DFT results

formula	theory	remark	E_f [CH4(g)/H2O(g)/H2(g) reference] [eV]
CHCHCCHCHCHCCO adsorbed on the Rh (100) facet	optB88-vdW//rev-vdW-DF2	the same calculation in rev-vdW-DF2 missed its lab check	7.10